r2SCAN molecular dynamics gives one impact of a neutral 25 eV Kr atom on Cl-terminated Si$_{0.5}$Ge$_{0.5}$(100)-(2×1) (one Cl per dimer atom) (incident along the surface normal, on a trajectory passing 0.53 Å from the Cl atom 2.0 Å above the top and 1.22 Å from the Ge atom at the top, substrate at 0 K) (remark: one trajectory, not a mean) a greatest depth of the Kr (below the host's highest atom, negative above it) of -2.49 Å, a closest approach of the projectile to any Cl atom of 1.83 Å, a greatest recoil energy of any of the slab's Si atoms of 3.87 eV, a greatest recoil energy of any of the slab's Ge atoms of 13.95 eV and a greatest recoil energy of any of the slab's Cl atoms of 5.41 eV.